First-principles data

compound & space group & functional & remark & formation energy [eV/atom] \\
\hline
monoclinic La$_2$InSbTe$_6$ & Cm, #8 & r2SCAN+D3(BJ)-ATM & - & -0.97 \\
tetragonal HfS (hafnium monosulfide) & I4$_1$md, #109 & MACE-MPA-0 (machine-learned potential) & - & -1.39 \\
monoclinic ordered In$_{0.25}$Ga$_{0.25}$Al$_{0.5}$P$_{0.5}$Sb$_{0.5}$ & P2, #3 & PBEsol+D3(BJ)+SOC & - & -0.14 \\
InAlSe3 & Cc & PET-OMat-S (machine-learned potential) & - & -0.69 \\
tetragonal Ni-Ag-Cu compound NiAgCu$_2$ & I$\bar{4}$m2, #119 & r2SCAN & - & 0.17 \\
TlAsS2 & R3m & r2SCAN & - & -0.23 \\
MgPb3S4 & P3m1 & PBEsol & - & -0.57 \\
tetragonal Pt-Ga-Ag-Zn compound PtGaAgZn & P4mm, #99 & PET-MAD-S 1.6 (machine-learned potential) & - & -0.15 \\
Mg5S4Se & C2/m & r2SCAN+rVV10 & doubtful: it includes the strain energy of another functional's geometry & -1.68 \\
LiIBr₂ & P6₃/mmc & SCAN & - & -1.04 \\
orthorhombic MgV$_2$O$_5$ (magnesium vanadium oxide) & Cmcm, #63 & PBEsol & - & -2.51 \\
monoclinic NbOI$_2$ (niobium oxide diiodide) & C2, #5 & rVV10 & - & -1.63 \\